DFT results

vacant O site near the boundary between HfO2 and GaAs(110), in amorphous HfO2, 4.2 Å from interface 1, where the upper (110) face of GaAs meets HfO2, with 4 bonds to Hf
functional: DFT (r2SCAN)
remark: one site in one model; one charge is only metastable; includes a wider rearrangement of the stack; not converged with the cell's size; the same calculation in HSE06 missed its lab check
transition level above valence band of GaAs (+1/0): -0.01 eV